HfSnTe2Se2 (space group C2, no. 5) (-0.75% strain applied along the [100] axis) was studied in DFT (PBE) (remark: doubtful), where its hole mass (harmonic mean over directions) equals 0.715 m_e.

Mg2Cd2SeTe3 (space group Amm2, no. 38) (under uniaxial strain of +2% in the [001] direction, other dimensions fixed) was studied in hybrid DFT (HSE06), where its calculated smallest direct gap equals 1.864 eV.